First-principles data

[LAK on r2SCAN geometries] amorphous Ga-Zn-O with Ga:Zn = 5:1, O atom (bonded to 1 Ga and 2 Zn at 1.85 to 1.97 Å), pristine structure from quench run 6 (remark: such values missed their lab check; a learned potential made the glass; the sign means little, as η is near 1): quadrupole coupling C_Q of ¹⁷O = 4.17 MHz
[LAK on r2SCAN geometries] amorphous Ga-Zn-O with Ga:Zn = 2:1, O atom (bonded to 2 Ga and 2 Zn; 3.72 Å from the defect) at an O vacancy holding two H (charge +2; as one H on metal and a hydroxyl; the missing O was bonded to 2 Ga and 1 Zn; nearest metals Zn at 1.7 Å, Ga at 1.8 Å, Ga at 3.1 Å, Ga at 3.3 Å and Ga at 3.3 Å) (remark: such values missed their lab check; a learned potential made the glass; includes a lasting rearrangement of the glass): quadrupole coupling C_Q of ¹⁷O = 3.15 MHz
[LAK on r2SCAN geometries] a-In–Ga–Zn–O with cation ratio In:Ga:Zn = 1:4:1, O atom (bonded to 1 In and 2 Ga at 1.85 to 2.07 Å), pristine structure from quench run 6 (remark: such values missed their lab check; a learned potential made the glass): quadrupole coupling C_Q of ¹⁷O = 5.51 MHz
[LAK on r2SCAN geometries] amorphous In-Ga oxide (In:Ga = 1:5), O atom (bonded to 3 In and 1 Ga at 2.06 to 2.26 Å), defect-free, quenched sample 8 (remark: such values missed their lab check; a learned potential made the glass; the sign means little, as η is near 1): quadrupole coupling C_Q of ¹⁷O = 1.96 MHz
[r2SCAN with semicore states] amorphous In-Zn oxide (In:Zn = 1:2), O atom (bonded to 2 In and 2 Zn at 1.97 to 2.28 Å), defect-free, quenched sample 3 (remark: such values missed their lab check; a learned potential made the glass): quadrupole coupling C_Q of ¹⁷O = 2.66 MHz
[HSE06 on r2SCAN geometries] amorphous Ga-Zn-O with Ga:Zn = 1:2, O atom (bonded to 1 Ga and 3 Zn; 2.70 Å from the defect) at interstitial H (charge -1; as H on metal; nearest metals Zn at 1.6 Å, Zn at 2.0 Å, Zn at 2.7 Å, Zn at 2.9 Å and Zn at 3.0 Å) (remark: such values missed their lab check; a learned potential made the glass; usually not the lowest form at this charge; includes a lasting rearrangement of the glass): quadrupole coupling C_Q of ¹⁷O = -3.34 MHz
[DFT (r2SCAN)] amorphous In-Ga-Zn oxide (In:Ga:Zn = 2:3:1), O atom (bonded to 1 In and 2 Ga; 2.72 Å from the defect) at an O vacancy holding one H (charge -1; as H on metal; the missing O was bonded to 3 In and 1 Ga; nearest metals Ga at 2.0 Å, In at 2.3 Å, In at 2.3 Å, In at 2.4 Å and Ga at 2.8 Å) (remark: such values missed their lab check; a learned potential made the glass; it may ionize in a larger cell; metals trap two of the electrons, and in HSE06 such forms are almost never as stable as charge +1; includes a lasting rearrangement of the glass): quadrupole coupling C_Q of ¹⁷O = 5.72 MHz, field-gradient asymmetry η = 0.26
[r2SCAN with semicore states] amorphous In-Ga-O with In:Ga = 1:2, O atom (bonded to 3 In and 1 Ga at 1.84 to 2.53 Å), pristine structure from quench run 4 (remark: such values missed their lab check; a learned potential made the glass): quadrupole coupling C_Q of ¹⁷O = -1.60 MHz
[HSE06 on r2SCAN geometries] amorphous Ga-Zn-O with Ga:Zn = 1:1, O atom (bonded to 1 Ga and 2 Zn; 3.08 Å from the defect) at interstitial H (charge -1; as H on metal; nearest metals Zn at 1.7 Å, Zn at 1.7 Å, Zn at 3.2 Å, Ga at 3.3 Å and Ga at 3.3 Å) (remark: such values missed their lab check; a learned potential made the glass; usually not the lowest form at this charge): quadrupole coupling C_Q of ¹⁷O = 5.37 MHz
[LAK on r2SCAN geometries] a-In–Ga–Zn–O with cation ratio In:Ga:Zn = 1:3:6, O atom (bonded to 4 Zn at 1.92 to 2.32 Å), pristine structure from quench run 8 (remark: such values missed their lab check; a learned potential made the glass): quadrupole coupling C_Q of ¹⁷O = 2.26 MHz
[LAK on r2SCAN geometries] a-In–Ga–Zn–O with cation ratio In:Ga:Zn = 1:3:2, O atom (bonded to 2 Ga and 1 Zn; 1.94 Å from the defect) at interstitial H (charge -1; as a hydroxyl; nearest metals Ga at 2.3 Å, Zn at 2.4 Å, Zn at 2.7 Å, In at 2.8 Å and Ga at 2.8 Å) (remark: such values missed their lab check; a learned potential made the glass; metals trap two of the electrons, and in HSE06 such forms are almost never as stable as charge +1; includes a lasting rearrangement of the glass): quadrupole coupling C_Q of ¹⁷O = 3.84 MHz
[LAK on r2SCAN geometries] amorphous In-Ga oxide (In:Ga = 2:1), O atom (bonded to 3 In; 3.84 Å from the defect) at an O vacancy (charge 0; the missing O was bonded to 2 In and 1 Ga; nearest metals Ga at 1.6 Å, In at 1.9 Å, In at 2.6 Å, Ga at 3.1 Å and In at 3.6 Å) (remark: such values missed their lab check; a learned potential made the glass): quadrupole coupling C_Q of ¹⁷O = 6.31 MHz
[HSE06 on r2SCAN geometries] a-In–Ga–Zn–O with cation ratio In:Ga:Zn = 3:2:1, O atom (bonded to 2 In and 1 Ga; 3.67 Å from the defect) at an O vacancy (charge +2; the missing O was bonded to 1 In and 2 Ga; nearest metals In at 2.3 Å, Ga at 2.3 Å, Ga at 2.4 Å, In at 2.9 Å and In at 3.4 Å) (remark: such values missed their lab check; a learned potential made the glass; includes a lasting rearrangement of the glass; the sign means little, as η is near 1): quadrupole coupling C_Q of ¹⁷O = 2.98 MHz
[r2SCAN with semicore states] amorphous In-Ga-O with In:Ga = 3:1, O atom (bonded to 3 In and 1 Ga at 2.10 to 2.25 Å), pristine structure from quench run 8 (remark: such values missed their lab check; a learned potential made the glass): quadrupole coupling C_Q of ¹⁷O = 1.92 MHz
[LAK on r2SCAN geometries] amorphous In-Ga-O with In:Ga = 1:1, O atom (bonded to 1 In and 2 Ga; 2.65 Å from the defect) at interstitial H (charge +1; as a hydroxyl; nearest metals In at 2.5 Å, Ga at 2.5 Å, Ga at 2.7 Å, Ga at 3.1 Å and Ga at 3.1 Å) (remark: such values missed their lab check; a learned potential made the glass; includes a lasting rearrangement of the glass): quadrupole coupling C_Q of ¹⁷O = 4.55 MHz
[LAK on r2SCAN geometries] Ga₂O₃ (amorphous), O atom (bonded to 3 Ga; 2.32 Å from the defect) at an O vacancy holding one H (charge -1; as H on metal; the missing O was bonded to 3 Ga; nearest metals Ga at 1.7 Å, Ga at 1.7 Å, Ga at 2.0 Å, Ga at 3.3 Å and Ga at 3.3 Å) (remark: such values missed their lab check; a learned potential made the glass; metals trap two of the electrons): quadrupole coupling C_Q of ¹⁷O = 6.13 MHz
[HSE06 on r2SCAN geometries] amorphous In-Zn-O with In:Zn = 1:3, O atom (bonded to 1 In and 3 Zn; to 1 In and 4 Zn without the defect; 3.28 Å from the defect) at an O vacancy holding one H (charge -1; as H on metal; the missing O was bonded to 1 In and 3 Zn; nearest metals Zn at 1.9 Å, Zn at 2.0 Å, Zn at 2.1 Å, In at 2.2 Å and Zn at 3.1 Å) (remark: such values missed their lab check; a learned potential made the glass; it may ionize in a larger cell; metals trap two of the electrons, and in HSE06 such forms are almost never as stable as charge +1): quadrupole coupling C_Q of ¹⁷O = 2.02 MHz
[HSE06 on r2SCAN geometries] amorphous In-Zn oxide (In:Zn = 5:1), O atom (bonded to 3 In; 3.53 Å from the defect) at an O vacancy holding one H (charge -1; as H on metal; the missing O was bonded to 4 In; nearest metals In at 1.9 Å, In at 2.0 Å, In at 2.3 Å, In at 2.9 Å and Zn at 3.7 Å) (remark: such values missed their lab check; a learned potential made the glass; it may ionize in a larger cell; metals trap two of the electrons, and in HSE06 such forms are almost never as stable as charge +1): quadrupole coupling C_Q of ¹⁷O = 4.37 MHz
[HSE06 on r2SCAN geometries] amorphous In-Zn-O with In:Zn = 2:1, O atom (bonded to 1 In and 3 Zn; to 2 In and 2 Zn without the defect; 3.23 Å from the defect) at interstitial H (charge -1; as H on metal; nearest metals Zn at 1.7 Å, In at 1.9 Å, Zn at 2.8 Å, Zn at 3.0 Å and Zn at 3.4 Å) (remark: such values missed their lab check; a learned potential made the glass; usually not the lowest form at this charge; includes a lasting rearrangement of the glass; the sign means little, as η is near 1): quadrupole coupling C_Q of ¹⁷O = 1.99 MHz
[r2SCAN with semicore states] a-In–Ga–Zn–O with cation ratio In:Ga:Zn = 2:1:3, O atom (bonded to 2 In and 2 Zn at 1.97 to 2.22 Å), pristine structure from quench run 4 (remark: such values missed their lab check; a learned potential made the glass): quadrupole coupling C_Q of ¹⁷O = -2.13 MHz
[LAK on r2SCAN geometries] a-In–Ga–Zn–O with cation ratio In:Ga:Zn = 2:1:2, O atom (bonded to 1 In, 2 Ga and 1 Zn; to 1 In, 1 Ga and 2 Zn without the defect; 2.05 Å from the defect) at an O vacancy (charge +2; the missing O was bonded to 2 In, 1 Ga and 1 Zn; nearest metals Ga at 2.1 Å, Zn at 2.4 Å, In at 2.4 Å, In at 2.7 Å and Ga at 3.0 Å) (remark: such values missed their lab check; a learned potential made the glass; includes a lasting rearrangement of the glass; the sign means little, as η is near 1): quadrupole coupling C_Q of ¹⁷O = -2.46 MHz
[LAK on r2SCAN geometries] amorphous InGaZnO₄ cooled from the melt at 270 K/ps, O atom (bonded to 3 In and 1 Ga; 2.65 Å from the defect) at an O vacancy with one H 3.0 Å away (charge -1; as H on metal; the missing O was bonded to 1 In, 1 Ga and 1 Zn; the metals nearest to the vacant site are Zn at 1.6 Å, In at 2.0 Å, Ga at 2.5 Å, Zn at 3.1 Å and Zn at 3.5 Å) (remark: such values missed their lab check; a learned potential made the glass; it may ionize in a larger cell; metals trap two of the electrons, and in HSE06 such forms are almost never as stable as charge +1; includes a lasting rearrangement of the glass): quadrupole coupling C_Q of ¹⁷O = -2.83 MHz
[HSE06 on r2SCAN geometries] amorphous Ga-Zn-O with Ga:Zn = 1:5, O atom (bonded to 1 Ga and 3 Zn; 3.10 Å from the defect) at interstitial H (charge -1; as H on metal; nearest metals Zn at 1.7 Å, Zn at 1.7 Å, Ga at 2.9 Å, Zn at 3.2 Å and Zn at 3.2 Å) (remark: such values missed their lab check; a learned potential made the glass; usually not the lowest form at this charge): quadrupole coupling C_Q of ¹⁷O = 1.04 MHz
[LAK on r2SCAN geometries] amorphous In-Ga-Zn oxide (In:Ga:Zn = 5:1:3), O atom (bonded to 2 In and 2 Zn; 3.15 Å from the defect) at an O vacancy holding one H (charge +1; as H on metal; the missing O was bonded to 4 In; nearest metals In at 2.0 Å, In at 2.0 Å, In at 2.3 Å, In at 3.6 Å and In at 3.6 Å) (remark: such values missed their lab check; a learned potential made the glass): quadrupole coupling C_Q of ¹⁷O = -1.69 MHz